formula, space group, case, method, remark, result
GaN, P63mc, "ordered alloy with In on 1 of 2 Ga sites, wurtzite structure, neutral GaInN2 cell of symmetry P3m1, In fills whole (0001) planes, in shear on (10-10) along [-12-10], other stresses relaxed", r2SCAN meta-GGA, -, true shear stress at a shear strain of 21% 11.8 GPa; true shear stress at a shear strain of 24.5% 12.3 GPa; true shear stress at a shear strain of 28% 12.3 GPa; true shear stress at a shear strain of 31.5% 11.2 GPa
SrTiO3, No. 221, "cubic perovskite phase, pure shear stress on the (001) plane in the [110] direction", r2SCAN meta-GGA, "in r2SCAN the structure is unstable, or nearly so, even before it's strained", true shear stress at a shear strain of 1.4% 1.72 GPa; true shear stress at a shear strain of 3.5% 4.29 GPa; true shear stress at a shear strain of 7% 8.58 GPa; true shear stress at a shear strain of 10.5% 12.9 GPa; true shear stress at a shear strain of 14% 17.1 GPa; true shear stress at a shear strain of 17.5% 21.3 GPa